## α-In₂Se₃-prototype Al₂Se₃ bilayer (top layer fourfold side down, bottom layer fourfold side up) sliding from AcBbA BcCaB to AcBbA CaAbC, sites lettered from the bottom, anions in capitals
DFT (LDA) results
remark: not checked against measurements
shear domain wall energy (Frenkel-Kontorova model): 0.697 eV/nm
γDW (tensile, Frenkel-Kontorova): 1.184 eV/nm
width of a tensile stacking boundary according to the Frenkel-Kontorova model: 8.23 nm

## CsCl-type NiAl, Σ3 (112)[1-10] symmetric tilt GB, pulled along its normal at 0 K with the lateral lattice held, 44-site bicrystal 4.0 Å across at its narrowest with boundaries 13 Å apart
DFT (r2SCAN) results
remark: not checked against measurements
(σ_max − σ_max,bulk)/σ_max,bulk, bulk pulled the same way in its primitive cell: -14.6 %

## Al(CH3CH(CH2)CH3)2(CH3O) adsorbed on Al-terminated D023-ZrAl3(110)
detailed balance with unit sticking on r²SCAN+rVV10//rev-vdW-DF2 results
remark: the same calculation in rev-vdW-DF2 missed its lab check on binding energies; some starts fell apart, so it may be short-lived
log10 of the rate constant for desorption in s⁻¹ at 200 °C: -5.5
log10 of the rate constant for desorption in s⁻¹ at 300 °C: -1.1
log10 of the rate constant for desorption in s⁻¹ at 400 °C: 1.9

## gaseous La(iPr-fmd)3, name: tris(N,N'-diisopropylformamidinato)lanthanum
ωB97M-V//ωB97X-D3(BJ) results
cation energy change on optimisation from the neutral molecule's geometry: -0.43 eV

## hydroxylated (0001) surface of α-Al₂O₃ with a bridging OH density of 15.3 nm⁻², N atom (in a molecule with no bond to the surface; bonded to C and N; accepting 2 H bonds from O) of intact adsorbed 1,2,4-triazole, coverage 0.73 per nm²
r²SCAN on r²SCAN+rVV10 geometries results
Bader atomic charge q(N) in the electronic ground state: -0.77 e
Q_Bader of N (final state, incl. core-hole charge): -0.76 e
gain in QTAIM electron population of the adsorbate due to the core hole (exaggerates the charge transfer): 0.09

## the gas-phase ligand exchange HfF4 + SnCl4 → HfClF3 + SnCl3F
r²SCAN-D4//ωB97X-D3(BJ) results
remark: not checked against measurements
ΔHTS (298 K, singlet, step 1 of 2, vs. separated reactants): -16.1 kJ/mol

## alpha-quartz silicon dioxide (P3₂21), O self-interstitial next to a S atom occupying an O lattice site, charge -1, spin 1/2, about C1 symmetry, nucleus: Si with 4 O at 1.64 to 1.77 Å and 1 S at 2.09 Å, 2.09 Å from the atom with the most spin
hybrid DFT (HSE06) results
remark: this charge is never the stable one
atomic spin population (Voronoi partitioning): -0.005 electrons
integrated s spin density inside the atomic PAW sphere: -0.002 electrons
Np↑ − Np↓ in the atom's PAW sphere: -0.003 electrons
atomic d spin population ρd (PAW sphere): -0.001 electrons

## hexagonal osmium (Os) (P6₃/mmc), vacancy-assisted Nb migration, on Os's site, paired with a vacancy of Os
optB86b-vdW on r²SCAN geometries results
remark: the same calculation in r2SCAN missed its lab check on differences between solutes
diffusion activation energy at the equilibrium vacancy concentration: 6.22 eV
activation energy for diffusion with a frozen-in vacancy concentration: 2.92 eV

## zinc(II) oxide (ZnO), Zn vacancy next to a Li atom occupying a Zn lattice site, charge -1, spin 1, about C1 symmetry, nucleus: Zn with 4 O at 1.93 to 2.01 Å, 3.97 Å from the atom with the most spin
hybrid DFT (HSE06) results
quadrupole coupling constant of ⁶⁷Zn: 16.6 MHz
η: 0.03
atomic spin population (Voronoi partitioning): 0.007 electrons
integrated s spin density inside the atomic PAW sphere: -0.005 electrons
Np↑ − Np↓ in the atom's PAW sphere: -0.006 electrons
atomic d spin population ρd (PAW sphere): 0.018 electrons

## silicon (100) surface in the 2×1 reconstruction with one hydrogen atom at each end of every dimer, etch step (*Si)2(*SiH)Si• + CH3Cl(g) → (*Si)2(*SiH)SiCl + CH3(g) (the dangling bond taking Cl from CH3Cl), 1.18 nm² cell
transition-state theory on HSE06-D3(BJ)//r²SCAN+rVV10 with a CCSD(T) cluster correction results
remark: this method missed its lab check on barriers; semilocal DFT tends to lower or remove radicals' barriers
log10 reaction rate (s⁻¹ per free site, from gas, 1 Torr, 25 °C): -2.1
log10 reaction rate (s⁻¹ per free site, from gas, 1 Torr, 250 °C): 0.4
log10 reaction rate (s⁻¹ per free site, from gas, 1 Torr, 600 °C): 2.0
log10 of the rate constant in s⁻¹ for reaction from the adsorbed state at 25 °C: 3.4
log10 of the rate constant in s⁻¹ for reaction from the adsorbed state at 250 °C: 7.4
log10 of the rate constant in s⁻¹ for reaction from the adsorbed state at 600 °C: 9.5

## aqueous cleavage of the Si-Si bond of SiH-Si at a corner of a ten-atom cage cut from silicon and capped with H, as on a (111) face (a cluster model of silicon) by water (helped by NH3), 3 further explicit waters, etchant at 1 mol/L, direct path with no adduct
LC-ωPBE-D3(BJ)/SMD//B3LYP-D4 results
remark: this method missed its lab check
Gibbs free energy of activation ΔG‡ at 25 °C for the greatest climb from the reactants or any previously reached minimum: 101.8 kJ/mol
common logarithm of the transition-state theory (TST) rate per bond per second in 1 molar etchant at 25 °C: -5.0

## indium zinc oxide (amorphous, 2 In per 1 Zn), O atom (bonded to 2 In and 2 Zn; 3.89 Å from the defect) at an O vacancy (charge 0; the missing O was bonded to 3 In and 1 Zn; nearest metals In at 1.6 Å, In at 2.1 Å, In at 2.4 Å, Zn at 2.7 Å and In at 3.7 Å)
DFT (r2SCAN) results
remark: not checked against measurements; a learned potential made the glass; it may ionize in a larger cell; with the core hole its sign may differ
ΔEB(O 1s, initial state) with respect to the pristine-film O average: 0.47 eV
initial-state O 1s core-level shift (CLS) from the same atom's binding energy in the pristine structure: 0.01 eV

## a (111) superlattice of rock-salt MgO and ZnO, 1 and 1 cation planes in turn, stress-free, space group R-3m, pseudocubic axes a ≤ b ≤ c, single domain at 0 K and fixed strain
r²SCAN+rVV10 with PBEsol's Born charges and ε∞ results
remark: not checked against measurements; r2SCAN+rVV10 misses the rise in permittivity seen in real (Be,Mg)O films
εr (E ⊥ layers, between ±1 MV/cm): 13.3
field-induced out-of-plane polarization at 1 MV/cm: 1.09 μC/cm²
energy-storage density W at E = 1 MV/cm (E ⊥ layers): 0.55 J/cm³

## monoclinic zirconium dioxide, Si atom occupying a Zr lattice site next to a Nb atom occupying a Zr lattice site, charge -1, spin 1, about C1 symmetry, nucleus: O with 2 Zr at 2.04 to 2.12 Å and 1 Nb at 2.18 Å, 2.18 Å from the atom with the most spin
r²SCAN on HSE06 geometries results
nuclear quadrupole coupling constant of ¹⁷O: 1.10 MHz
atomic spin population (Voronoi partitioning): 0.050 electrons

## OH-terminated amorphous InGaZnO₄ (6.9 OH nm⁻²), surface Zn atom (bonded to 3 O, and to N of the adsorbate; 1.0 Å below the adsorbate-free surface's top heavy atom) beside intact adsorbed (3-dimethylaminopropyl)dimethylindium, coverage 0.86 per nm²
r²SCAN ΔSCF on r²SCAN+rVV10 geometries results
remark: its lab check passed, but had no case like this; one small patch, and a learned potential made the glass; the surface is metastable, as it has a lower form; partly dissociated, with a bond stretched by over 18%; a bond of the surface opens
Zn 2p3/2 CLS relative to the substrate component: 0.19 eV
initial-state contribution to the substrate-referenced zinc 2p3/2 binding-energy shift: 0.01 eV
relaxation contribution to the Zn 2p3/2 chemical shift with respect to the substrate peak: 0.18 eV

## alpha-bismuth(III) selenide, Si interstitial
DD-RSH-CAM + a hydrogenic model with r²SCAN's band mass results
remark: a lower state may be missing; spin-orbit coupling matters here, and is left out; this method missed its lab check
charge-state transition level (+2/+1) referenced to the VBM: 0.75 eV
charge-state transition level (+2/+1) under the CBM: 0.00 eV
charge-state transition level (+1/0) referenced to the VBM: 0.75 eV
charge-state transition level (+1/0) under the CBM: 0.00 eV

## monoclinic hafnia, Cu interstitial next to a Sn atom occupying a Hf lattice site, charge +2, spin 1/2, about C1 symmetry, nucleus: Hf with 7 O at 2.05 to 2.21 Å, 2.96 Å from the atom with the most spin
hybrid DFT (HSE06) results
remark: hardly checked against measurements for such a metal; the isotropic part lacks core polarization
A_iso(¹⁷⁷Hf): -3.68 MHz
dipolar ¹⁷⁷Hf hyperfine coupling constant T (A∥ = a_iso + 2T): 0.13 MHz

## one Ir interstitial in carbon-doped oxide (SiCOH) with a methyl-to-Si ratio of 1/3, charge -1, Fermi level at mid-gap, mean over cells' lowest sites
r²SCAN+rVV10 on r²SCAN geometries results
remark: not checked against measurements; the glass is a bond-switching model
E_sol (ref. bulk Ir): 4.93 eV
formation energy with μ_Ir set to the energy of an isolated Ir atom: -2.65 eV

## hexagonal pentatitanium trisilicide (Ti₅Si₃) (P6₃/mcm), added Mo atom, having taken the site of one Si, which it pushed off
DFT (r2SCAN) results
Mo site moment, m(Mo): 0 μ_B
V_rel: 17.2 Å3
minimum Mo-Ti distance: 2.58 Å
minimum Mo-Si distance: 2.79 Å

## the reaction RuCl4* → RuCl3* + Cl* on Ru/Si-terminated CsCl-type RuSi(110) precovered with 4.1 N(CH3)2 per nm², 0.97 nm² cell
harmonic transition-state theory on r²SCAN+rVV10//rev-vdW-DF2 results
remark: the same calculation in rev-vdW-DF2 missed its lab check on clean surfaces' barriers; the saddle has no imaginary mode on a rigid slab; the surface itself rearranges; the layer rearranges into a higher form than its reference, and a lower one may exist; any barrier to entering the layer is left out; may be too fast, as any rise to the separated fragments isn't counted; may be bound too weakly, as this method favours another spin
log10 of the reactive sticking coefficient at 300 °C, neglecting site blocking by the layer: 0.0

## interstitial F at the coincidence interface of Si-terminated CoSi2(111) with N-terminated wurtzite AlN(000-1), one solute atom per 1.10 nm², matched at 9:13 surface cells, rotated by 13.9°, AlN strained by 0.7% and 0.7%
DFT (r2SCAN) results
remark: not checked against measurements; an idealized interface, with no sites tried inside the AlN
segregation energy from its most stable form, which pushes one Co off its site into an interstice, in bulk CoSi2 (negative if bound) (most stable site): -1.85 eV

## amorphous In-Ga oxide (In:Ga = 2:1), O atom (neighbours In at 2.05 Å (which has 7 O), In at 2.09 Å (5 O), Ga at 2.11 Å (5 O), In at 2.14 Å (5 O); 2.52 Å from the defect) at interstitial H (charge -1; as H on metal; nearest metals Ga at 1.6 Å, In at 2.1 Å, In at 2.6 Å, In at 3.2 Å and In at 3.5 Å)
DFT (r2SCAN) results
remark: not checked against measurements; a learned potential made the glass; usually not the lowest form at this charge; without the cell's charged background, about 0.2 eV higher per unit of positive charge; with the core hole its sign may differ
ΔEB(O 1s, initial state) with respect to the pristine-film O average: -0.16 eV
initial-state O 1s core-level shift (CLS) from the same atom's binding energy in the pristine structure: -0.77 eV

## beta-gallium(III) oxide, Se atom occupying an O lattice site, on the O site with 4 Ga neighbours at a mean 2.01 Å, net spin 0 μB at charge +6 and 1 μB at charge +5
hybrid DFT (HSE06) results
remark: it has rearranged away from the named sites; one charge is never the lowest (negative U); an unsure charge correction; from an extrapolated curve; such barriers missed their lab check, and real ones can be far lower
classical thermal barrier for electron capture from the 1D configuration-coordinate model, starting charge state +6: 0.15 eV
activation barrier for capture of an electron at charge +6, Marcus model: 0.07 eV

## vacuum-separated Hf₀.₅Zr₀.₅O₂ (001) slab containing 3 cation planes and constructed from the non-centrosymmetric orthorhombic structure (space group Pca2_1), polar axis c, Hf and Zr in alternate planes, with 2 H2O taken up on each face and 1 × (H⁺ taken off on the positive face and H⁺ added on the negative face) per 26 Å² cell
r²SCAN+rVV10 results
remark: not checked against measurements; the bare film is only metastable
cumulative H₂O adsorption energy per cell on the initially bare film (negative if energetically favoured): -9.019 eV

## an O vacancy near the interface of HfO2/SiO2 on Si(110), 1.5 Å into the amorphous HfO2 from interface 2, the first interface of SiO2 with HfO2, total charge +1, reaction: H in the O vacancy → the vacancy + H on a nearby anion
HISS results
remark: one path at one site in one model; not checked against measurements
activation energy of the forward reaction: 2.59 eV
barrier height for the reverse reaction: 0.46 eV
EFS − EIS: 2.12 eV

## amorphous In-Ga-Zn oxide (In:Ga:Zn = 2:3:1), Ga atom (with a share of the trapped electrons; neighbours O at 1.88, 1.88 and 1.91 Å; nearest metal In at 2.58 Å; 3.11 Å from the defect) at an O vacancy holding one H (charge -1; as H on metal; the missing O was bonded to 3 In; nearest metals In at 1.8 Å, In at 2.3 Å, In at 2.5 Å, Zn at 2.9 Å and Ga at 3.0 Å)
DFT (r2SCAN) results
remark: such values missed their lab check; a learned potential made the glass; metals trap two of the electrons, and in HSE06 such forms are almost never as stable as charge +1
gallium-71 quadrupolar coupling C_Q: -9.2 MHz
quadrupole asymmetry parameter η: 0.86

## non-crystalline MgSiO₃, reaction Si-O + H2 → Si-H + H-O of one molecule with one Si-O bond, at one 1.56 Å bond picked for a low transition state, with the attacked Si bonded to 4 O, and the leaving O to 1 Si and 1 Mg at an angle of 144° to the bond, in the product
r²SCAN+rVV10 results
remark: a learned potential made the glass; the attacked bond doesn't fully break
Si···O separation of the attacked centre and the leaving atom: 1.72 Å
Si–H attack distance (target atom to the attacking atom of the molecule): 1.56 Å
distance between the molecule's attacking and transferred hydrogen atoms: 1.98 Å
d(O_leaving–H_transferred): 0.97 Å

## zinc-blende GaAs (F-43m), Cu on Ga's site next to Si on As's site, in its lowest form at each charge
DD-r²SCAN results
remark: the pair may not be bound
charge-state transition level (-1/-2) referenced to the VBM: 0.74 eV
pressure dependence of the (-1/-2) level above EV, d(ET − EV)/dP: 13 meV/GPa
∂(E_CBM − ε(-1/-2))/∂P: 101 meV/GPa

## (0001) surface of β-Si₃N₄ with NH₂ and NH coverages of 6.0 and 6.0 nm⁻², N atom (in a molecule with no bond to the surface; bonded to 2 N; accepting an H bond from N) of intact adsorbed benzotriazole, coverage 0.67 per nm²
PBEsol ΔSCF on r²SCAN+rVV10 geometries results
remark: not checked against measurements
core-level N 1s binding-energy shift (relative to N bonded to 2 N in gaseous benzotriazole): -1.71 eV

## Ru(0001), with a quarter layer of O in hcp hollows (2×2), N atom (bonded to 2 H and C, and to Ru of the surface) of intact adsorbed MeNH2, coverage 0.99 per nm²
PBEsol ΔSCF on r²SCAN+rVV10 geometries results
remark: its lab check passed, but had no case like this
N 1s binding energy (referenced to the Fermi level, calibrated to one measured line): 399.77 eV

## copper (Cu) (Fm-3m), ordered alloy with Pd substituting for 1 of 16 Cu atoms, neutral Cu15Pd cell of symmetry Im-3m, in tension along [110], other stresses relaxed
DFT (r2SCAN) results
lateral strain normal to both the tensile axis and [001] at 1% elongation: 0.1 %
lateral strain normal to both the tensile axis and [001] at 2.5% elongation: 0.3 %
lateral strain normal to both the tensile axis and [001] at 5% elongation: 0.8 %
lateral strain normal to both the tensile axis and [001] at 6.2% elongation: 1.1 %
lateral strain normal to both the tensile axis and [001] at 7.5% elongation: 1.4 %
lateral strain normal to both the tensile axis and [001] at 8.8% elongation: 1.8 %

## OH-functionalized 4H-SiC(0001) with one group per top-layer Si atom, band of the bend of OH bonded to Si (the lower in wavenumber of 2 such; 10 modes per cell) at the reacting site before the step O-H* + HfCl4 → O-HfCl3* + HCl, 1.0 nm² cell
DFT (PBEsol) results
remark: not checked against measurements; an idealized termination
IIR per cell (E ⊥ surface): 3.6 km/mol